First-principles data

Q: What does HSE06 with spin–orbit coupling give for the CdTe/HgCdTe (43.75% Hg) interface grown on CdTe(001)?
A: The conduction band step from CdTe to Hg0.4375Cd0.5625Te is -0.526 eV, the valence band step from Hg0.4375Cd0.5625Te to CdTe is -0.225 eV, the theoretical bandgap of CdTe is 1.266 eV and the theoretical bandgap of Hg0.4375Cd0.5625Te is 0.516 eV.

Q: What does r²SCAN with HSE06 band edges give for the interface between CrSi and InGaP2 (001) (remark: this method failed a lab check: a barrier's change between two contacts on one III–V crystal; this method failed a lab check: a barrier's change between two nitrides or other such compounds on Si or Ge)?
A: The Schottky barrier Φ_n is 0.81 eV and the Schottky barrier Φ_p is 0.92 eV.

As measured, Rh on C (graphite) has a work of adhesion of 3.185 J/m² (2273 K, liquid metal, carbon-free melt, non-equilibrium contact).
Q: What does r²SCAN+rVV10 give for Rh (001) on a diamond-type C (111) substrate (remark: this method failed its lab check)?
A: The ideal work of separation (W_sep) is 2.77 J/m2, the W_ad (capped at 2γ_metal) is 2.77 J/m2 and the Young contact angle θ_Y is 96 degrees.

Q: What does r²SCAN give for the largely disordered Al3Pt/a-HfO2 interface (remark: a learned potential made the glass; this method failed its lab check)?
A: The EWF is 3.474 eV.